DFT results

Crystal	Space group	Functional	Shortest distance from Lu to its first shell of neighbours [Å]	Longest distance from Lu to its first shell of neighbours [Å]
LuWO$_{4}$	P2/c, no. 13	r2SCAN meta-GGA	2.223	2.289